Simulation summary

When barium oxide (BaO2) [Pnnm] is calculated with DFT-r2SCAN, the total magnetic moment per atom is 0.0 μ_B/atom.